r2SCAN gives Be$_{2}$SSe$_{4}$Zn$_{3}$ [R3m] (at a pressure of 4 GPa) a lowest optical-branch frequency at the BZ center (negative for an imaginary mode) of 41.43 cm^-1, an average high-frequency dielectric constant of 5.879, a n$_{avg}$ (long-wavelength limit, mean over directions) of 2.425 and a Δn (n$_{e}$ − n$_{o}$) of 0.019.
HSE06 predicts that B$_{2}$Co$_{2}$La [I4/mmm] has a lowest optical-branch frequency at the BZ center (negative for an imaginary mode) of 122.8 cm^-1.
PET-MAD-S 1.6 (machine-learned potential) predicts that zincblende MgSe (+1.5% (111) biaxial strain) has a lowest optical-branch frequency at the BZ center (negative for an imaginary mode) of 265.5 cm^-1, a lattice thermal conductivity (κ$_{xx}$ + κ$_{yy}$ + κ$_{zz}$)/3 at 300 K of 26.15 W/m·K, a κ$_{L}$ (⊥ c, 300 K) of 26.10 W/m·K, a c-axis κ$_{lat}$ at 300 K of 26.25 W/m·K and a direction-averaged lattice contribution to the thermal conductivity at 300 K with every element isotopically pure of 29.27 W/m·K.
MACE-MPA-0 (machine-learned potential) gives ordered AlP$_{0.5}$Sb$_{0.5}$ [R3m] (uniaxially strained by +2.25% along [0001]) a lowest optical-branch frequency at the BZ center (negative for an imaginary mode) of 48.41 cm^-1.
BEEF-vdW gives BaHfO$_{8}$V$_{2}$ [P$\bar{3}$m1] a lowest optical-branch frequency at the BZ center (negative for an imaginary mode) of 19.14 cm^-1.
HSE06 gives In5Ga2P5As2 [R3m] a lowest optical-branch frequency at the BZ center (negative for an imaginary mode) of 31.83 cm^-1.
r2SCAN+D3(BJ) gives In2TeSe [P-6m2] a lowest optical-branch frequency at the BZ center (negative for an imaginary mode) of 17.06 cm^-1.
PET-OMAD-S (machine-learned potential) gives AgHfInPd [F$\bar{4}$3m] a lowest optical-branch frequency at the BZ center (negative for an imaginary mode) of 100.2 cm^-1.
r2SCAN predicts that β1-AlCu$_{3}$ [Fm$\bar{3}$m] (+2% strain along the [001] axis, no transverse cell relaxation) has a lowest optical-branch frequency at the BZ center (negative for an imaginary mode) of 154.4 cm^-1.
PET-MAD-S 1.6 (machine-learned potential) gives Ti4GaPb [P-6m2] a lowest optical-branch frequency at the BZ center (negative for an imaginary mode) of 55.69 cm^-1.
B3LYP gives WO3 [P-421m] a lowest optical-branch frequency at the BZ center (negative for an imaginary mode) of 43.89 cm^-1.
r2SCAN+rVV10 predicts that SSe$_{3}$WZr [P3m1] has a lowest optical-branch frequency at the BZ center (negative for an imaginary mode) of 21.12 cm^-1.